DFT results

Calculations on a Cl atom (in AlCl2; bonded to Al; accepting 2 H bonds from O) of the adsorbed product of the step O-H* + AlCl3 → O-AlCl2* + HCl on a-SiO2 (4.1 OH/nm²) (areal coverage of 0.69 per square nanometer) with r2SCAN+rVV10 (remark: one small patch, and a learned potential made the glass; the surface is metastable, as it has a lower form; the product may have lower forms) yield a bond length Cl-Al of 2.14 Å, a shortest hydrogen-bond length from H to its acceptor (accepted from O) of 2.34 Å and a height above the adsorbate-free surface's top heavy atom of 1.5 Å.

With r2SCAN+rVV10, we obtain for a Cl atom (bonded to Al and 2 Ni of the surface) of reacted GeCl4 (split into Cl3Ge (on Al and Ni) and Cl (on Al and Ni)) on bare NiAl(110) (coverage 1.08 per nm²) (remark: other products may be lower) a bond length Cl-Al (to the surface) of 2.31 Å, a shortest bond length Cl-Ni (to the surface) of 2.43 Å, a longest bond length Cl-Ni (to the surface) of 2.49 Å and a height above the adsorbate-free surface's top heavy atom of 1.7 Å.